First-principles data

| crystal | space group | system | method | phononic part of the thermal conductivity [W/mK] | isotopically pure lattice thermal conductivity [W/mK] | lattice contribution to the thermal conductivity with 100 nm grains [W/mK] | lattice heat diffusivity [mm²/s] | volumetric specific heat at constant volume [MJ/(m³ K)] | heat-capacity-weighted anharmonic linewidth (% of frequency) |
|---|---|---|---|---|---|---|---|---|---|
| GdRuO4 | P-1 | at 600 K | DFT (r2SCAN) | 2.1 | 2.1 | 1.9 | 0.68 | 3.15 | 4.9 |